Computed values

Crystal & Symmetry & Method & Remark & K_0 [GPa] \\
\hline
Cr4C3O & No. 65 & SevenNet-0 (machine-learned potential) & doubtful: it relaxed to a cell whose proportions differ from the given one's by over 8% & 304 \\